Simulation summary

When the reaction Ni(iPr-dad)2* → Ni(CH3CH(CH3)NCHCHNC(CH3)CH3)(iPr-dad)* + H* on Al-terminated Ni2Al3(10-11) (iPr-dad: 1,4-diisopropyl-1,4-diazabutadiene) is calculated with harmonic transition-state theory on rev-vdW-DF2 (remark: this method missed its lab check on barriers; a reactant or product has no intact minimum), the log10 of the forward rate constant in s⁻¹ at 200 °C is 2.0, the log10 of the forward rate constant in s⁻¹ at 300 °C is 3.7, the log10 of the forward rate constant in s⁻¹ at 400 °C is 4.9 and the log10 of the reactive sticking coefficient at 300 °C is 0.0.
When the surface reaction CCCO_ads → C2_ads + CO_ads over Rh(100) is calculated with harmonic transition-state theory on optB88-vdW//rev-vdW-DF2 (remark: the same calculation in rev-vdW-DF2 missed its lab check on barriers), the log10 of the forward rate constant in s⁻¹ at 200 °C is 7.3, the log10 of the forward rate constant in s⁻¹ at 300 °C is 8.3, the log10 of the forward rate constant in s⁻¹ at 400 °C is 9.1 and the 300 °C reverse rate constant per site at unit coverages, log10(k/s⁻¹) is 3.5.
We ran harmonic transition-state theory on r2SCAN+rVV10//rev-vdW-DF2 on SiH<sub>3</sub>CH<sub>3</sub>* → SiH<sub>2</sub>CH<sub>3</sub>* + H* on Si-terminated C54-TiSi<sub>2</sub>(111) with preadsorbed N(CH<sub>3</sub>)<sub>2</sub> at 3.7 nm⁻² (1.36 nm² surface supercell) (remark: the same calculation in rev-vdW-DF2 missed its lab check on clean surfaces' barriers; the barrier may be too high, as the path starts above the reactants' lowest state; the layer rearranges into a higher form than its reference, and a lower one may exist) and found that its log10 of the forward rate constant in s⁻¹ at 200 °C is 3.4, its log10 of the forward rate constant in s⁻¹ at 300 °C is 4.7, its log10 of the forward rate constant in s⁻¹ at 400 °C is 5.6, its 300 °C reverse rate constant per site at unit coverages, log10(k/s⁻¹) is 4.8 and its log10 γ (reaction probability per gas-phase collision with the surface, no blocking by the layer, 300 °C) is -8.0.
We ran harmonic transition-state theory on RPBE//rev-vdW-DF2 on the reaction MoO2Cl2* → MoOCl2* + O* on Mo(321) precovered with 12.6 NH per nm² (1.11 nm² cell) (remark: a bond is so stretched that an adsorbate may be little more than its pieces; it may split as it lands; the barrier may be far too high, as the path may not begin at the reactant's lowest pose; the layer rearranges into a higher form than its reference, and a lower one may exist; the barrier may be far too high, as the top wasn't joined to the reactant; no saddle, as the path falls straight to the products; may be too fast, as any rise to the separated fragments isn't counted) and found that its log10 of the forward rate constant in s⁻¹ at 200 °C is 6.0, its log10 of the forward rate constant in s⁻¹ at 300 °C is 7.1 and its log10 of the forward rate constant in s⁻¹ at 400 °C is 7.9.
When the reaction Si3H8* + I* → SiH3SiH2SiH2* + HI* on Si-terminated NbSi2(10-12) precovered with 5.2 I per nm² (1.53 nm² cell) is calculated with harmonic transition-state theory on r2SCAN+rVV10//rev-vdW-DF2 (remark: the same calculation in rev-vdW-DF2 missed its lab check on clean surfaces' barriers; an adsorbed state may be short-lived; the barrier may be too high, as the path starts above the reactants' lowest state; the surface itself rearranges), the 200 °C forward rate constant per site at unit coverages, log10(k/s⁻¹) is -8.6, the 300 °C forward rate constant per site at unit coverages, log10(k/s⁻¹) is -5.0 and the 400 °C forward rate constant per site at unit coverages, log10(k/s⁻¹) is -2.5.
When the reaction Ru(C2H5)Cp(CO)2* + O* → Ru(CH3CH)Cp(CO)2* + OH* on Ru(10-11) is calculated with harmonic transition-state theory on rev-vdW-DF2 (remark: this method missed its lab check on barriers; the barrier may be far too high, as the path may not begin at the reactant's lowest pose), the 200 °C forward rate constant per site at unit coverages, log10(k/s⁻¹) is -4.5, the 300 °C forward rate constant per site at unit coverages, log10(k/s⁻¹) is -1.4 and the 400 °C forward rate constant per site at unit coverages, log10(k/s⁻¹) is 0.8.
When the step Al(C<sub>2</sub>H<sub>5</sub>)<sub>2</sub>I* → Al(C<sub>2</sub>H<sub>5</sub>)I* + C<sub>2</sub>H<sub>5</sub>* on the (001) surface of η2-CuAl (b < c < a) with Al/Cu termination is calculated with harmonic transition-state theory on optB88-vdW//rev-vdW-DF2 (remark: the same calculation in rev-vdW-DF2 missed its lab check on barriers), the log10 of the forward rate constant in s⁻¹ at 200 °C is 11.5, the log10 of the forward rate constant in s⁻¹ at 300 °C is 11.7, the log10 of the forward rate constant in s⁻¹ at 400 °C is 11.8, the 300 °C reverse rate constant per site at unit coverages, log10(k/s⁻¹) is 9.1 and the log10 of the reactive sticking coefficient at 300 °C is 0.0.
We ran harmonic transition-state theory on RPBE//rev-vdW-DF2 on the reaction Ir(CH2CHCH2)3* → Ir(CH2CHCH2)2* + CH2CHCH2* on Ir(111) precovered with 3.7 CH3C per nm² (1.61 nm² cell) (remark: the reactant is unbound in this method, so this means little) and found that its log10 of the forward rate constant in s⁻¹ at 200 °C is -1.1, its log10 of the forward rate constant in s⁻¹ at 300 °C is 1.4 and its log10 of the forward rate constant in s⁻¹ at 400 °C is 3.2.
We ran harmonic transition-state theory on rev-vdW-DF2 on the AlClI<sub>2</sub>–I bond-breaking step AlClI<sub>3</sub>* → AlClI<sub>2</sub>* + I* on Al-terminated D023-ZrAl<sub>3</sub>(110) (remark: this method missed its lab check on barriers; an earlier saddle may be higher) and found that its log10 of the forward rate constant in s⁻¹ at 200 °C is 12.5, its log10 of the forward rate constant in s⁻¹ at 300 °C is 12.5, its log10 of the forward rate constant in s⁻¹ at 400 °C is 12.5 and its 300 °C reverse rate constant per site at unit coverages, log10(k/s⁻¹) is 1.1.
We ran harmonic transition-state theory on rev-vdW-DF2 on the reaction CH3O* → HCHO* + H* on Hf/N-terminated HfN(100) (remark: this method missed its lab check on barriers) and found that its log10 of the forward rate constant in s⁻¹ at 200 °C is -1.6, its log10 of the forward rate constant in s⁻¹ at 300 °C is 0.7, its log10 of the forward rate constant in s⁻¹ at 400 °C is 2.4 and its 300 °C reverse rate constant per site at unit coverages, log10(k/s⁻¹) is 3.9.
When Al(CH<sub>3</sub>)<sub>2</sub>(ads) → Al(CH<sub>3</sub>)(ads) + CH<sub>3</sub>(ads) on Al/Cu-terminated θ CuAl<sub>2</sub>(101) is calculated with harmonic transition-state theory on rev-vdW-DF2 (remark: this method missed its lab check on barriers), the log10 of the forward rate constant in s⁻¹ at 200 °C is 6.3, the log10 of the forward rate constant in s⁻¹ at 300 °C is 7.3, the log10 of the forward rate constant in s⁻¹ at 400 °C is 7.9 and the 300 °C reverse rate constant per site at unit coverages, log10(k/s⁻¹) is 7.0.
When the reaction Ru(tmm)(CO)3* → Ru(CH2C(CH)CH2)(CO)3* + H* on Al-terminated RuAl(100) precovered with 6.2 CH3 per nm² (1.61 nm² cell, tmm: trimethylenemethane) is calculated with harmonic transition-state theory on r2SCAN+rVV10//rev-vdW-DF2 (remark: the same calculation in rev-vdW-DF2 missed its lab check on clean surfaces' barriers; the barrier may be too high, as the path starts above the reactants' lowest state; the barrier may be too low, as DFT didn't follow the whole path; may be too fast, as any rise to the separated fragments isn't counted), the log10 of the forward rate constant in s⁻¹ at 200 °C is -6.7, the log10 of the forward rate constant in s⁻¹ at 300 °C is -3.2, the log10 of the forward rate constant in s⁻¹ at 400 °C is -0.7 and the log10 γ (reaction probability per gas-phase collision with the surface, no blocking by the layer, 300 °C) is -14.2.
We ran harmonic transition-state theory on rev-vdW-DF2 on the reaction Hf(CH3)Cp2* → Hf(CH3)(Cp)* + (Cp)* on Si-terminated HfSi(210) (axes b < c < a) (remark: this method missed its lab check on barriers) and found that its log10 of the forward rate constant in s⁻¹ at 200 °C is 9.6, its log10 of the forward rate constant in s⁻¹ at 300 °C is 10.1, its log10 of the forward rate constant in s⁻¹ at 400 °C is 10.5 and its 300 °C reverse rate constant per site at unit coverages, log10(k/s⁻¹) is 5.4.
When the reaction cyclo[C(CH2CH3)(SiH)CHCHCHCH]* → cyclo[C(CH2CH3)(Si)CHCHCHCH]* + H* on Co/Si-terminated CoSi2(110) is calculated with harmonic transition-state theory on optB88-vdW//rev-vdW-DF2 (remark: the same calculation in rev-vdW-DF2 missed its lab check on barriers), the log10 of the forward rate constant in s⁻¹ at 200 °C is 8.2, the log10 of the forward rate constant in s⁻¹ at 300 °C is 9.4, the log10 of the forward rate constant in s⁻¹ at 400 °C is 10.3 and the 300 °C reverse rate constant per site at unit coverages, log10(k/s⁻¹) is 9.1.